DFT results

crystal & symmetry & functional & calculated band-gap energy [eV] & measured \\
\hline
Ge11O48Sn12Te & P2/m & B3LYP & 1.68 & - \\
As2BaCa6Se7Sn2Tl2 & P-3m1 & HSE06 hybrid DFT & 0.56 & - \\
CSi & R-3m & r2SCAN meta-GGA & 0.68 & CSi (α (hexagonal), P63mc): band gap = 3.1 eV \\
Cs6Sb2TeZn & R-3m & HSE06 hybrid DFT & 1.63 & - \\